When Li$_2$ReBr$_4$Cl$_2$ [No. 2] is calculated with r2SCAN (remark: not the ground state; doubtful: it includes the strain energy of another functional's geometry), the energy relative to the composition-weighted average of Li$_2$ReCl$_6$ and Li$_2$ReBr$_6$ in their R-3 forms is 2.865 meV per atom.